Computed values

## alpha-BeH2 in Ibam
r2SCAN results
optical dielectric constant calculated with r2SCAN: 3.13

## Pb4Zr3TiO12 in I4mm
r2SCAN results
optical dielectric constant calculated with r2SCAN: 5.67